We ran PW91 on Mg5AgAuZn5 in #6 (remark: doubtful: it includes the strain energy of another functional's geometry) and found that its mixing energy relative to Mg5Ag2Zn5 and Mg5Au2Zn5 in the Pm structure is -4.969 meV per atom.